Calculated properties

| compound | symmetry | case | method | result |
|---|---|---|---|---|
| (001)-oriented Y₂Ge₂SCl surface | P4/nmm | - | r2SCAN meta-GGA | specific surface energy 0.18 J/m² |
| Lu2Mg3Pb3 | P63/mcm | (10-12) surface | r2SCAN meta-GGA | work function Φ 3.94 eV |